DFT results

At the B3LYP level, CN<sub>6</sub>O (space group Pnma) (at p = 4 GPa) shows a calculated lowest direct bandgap of 4.994 eV. According to r2SCAN0, B3 zinc oxide ((110) in-plane biaxial strain of -0.8%) has a calculated lowest direct bandgap of 3.381 eV. As measured, unstrained ZnO (zinc blende, F-43m) has a band gap of 3.27 eV. At the DFT-PBEsol level, MgZn<sub>4</sub>S<sub>5</sub> (space group R3m) shows a calculated lowest direct bandgap of 2.158 eV. At the M06-2X level, Al<sub>2</sub>AsSb (space group P3m1) shows a calculated lowest direct bandgap of 2.963 eV.